Simulation summary

| formula | symmetry | functional | formation energy [eV per atom] |
|---|---|---|---|
| Zr2SnO6 | C2/m | r2SCAN+U | -3.14 |